Computed values

## HfZr3Se8 (space group C2/c)
PBEsol results
Se-site bond distance averaged over the first neighbor shell: 3.004 Å

## nickel phosphorus triselenide (space group C2/m)
rev-vdW-DF2 results
Se-site bond distance averaged over the first neighbor shell: 2.242 Å

## SbSe₂ (space group C2/c)
PBEsol results
Se-site bond distance averaged over the first neighbor shell: 2.726 Å

## InGaSe₃ (space group C2/m)
PBEsol results
Se-site bond distance averaged over the first neighbor shell: 2.612 Å